Simulation summary

compound  symmetry  case  functional  result  lab value
hexagonal Zr₂GeTe  P6₃/mmc  -  r2SCAN+rVV10  surface energy of the most stable facet and termination 0.58 J m⁻²; work function of the most stable termination of the lowest-energy surface 5.37 eV  -
CaRh3  C2/m  (110) surface  r2SCAN  E_surf 1.60 J m⁻²  -
monoclinic Cu₃AsSe₃S  Cm  -  r2SCAN  calculated electronic band gap 0.00 eV  -
cubic cadmium monosulfide  F4̄3m  -  HSE06 with spin-orbit coupling where it matters, at 300 K  HSE06 hole DOS mass 1.62 m_0  -
defect chalcopyrite manganese gallium sulfide  -  gap: HSE06, wavelength: 589, thickness: 500  an independent-particle absorption spectrum (r2SCAN, shifted to HSE06's gap)  calculated blueshift of the optical absorption onset from the electronic band gap 0.04 eV; index of refraction at 589 nm 2.38; birefringence at 589 nm 0.022  -
bixbyite manganic oxide  Ia3̄  -  r2SCAN  formation enthalpy -2.07 eV atom⁻¹  formation enthalpy -971.1 kJ/mol, or -2.013 eV/atom (cubic, 293 K)
tetragonal Ru₂CaAs₂  I4/mmm  -  r2SCAN  net magnetization 0.00 μB/atom  -
monoclinic AuPd₃Mg₂  P2₁/m  -  r2SCAN+rVV10  bulk modulus K 132 GPa  -